Calculated properties

r2SCAN+rVV10 predicts that the reaction O-Mn(C5H5)* + HCOOH → O-Mn(O2CH)* + CpH (co-reactant's ligand exchange; following O-H* + MnCp2 → O-Mn(C5H5)* + CpH; the grafted Mn is bonded to one O and one OH of the surface) on α-cristobalite SiO2(101) with 4.9 single silanols per nm² (1.63 nm² cell) (remark: the reference surface isn't in its lowest form; the reference surface relaxed to a lower form; the surface rearranged as it relaxed) has a product-state bond length of the newly formed Mn–O bond of 2.17 angstrom.